DFT results

Compound, Space group, Case, Functional, Na–N nearest-neighbour bond length for charge -3 [Å], off-centre displacement of the Na atom at charge -3 [Å]
silicon carbodiimide nitride, Aea2, Na on the Si site (Na_{Si}), HSE06, 2.23, 0.76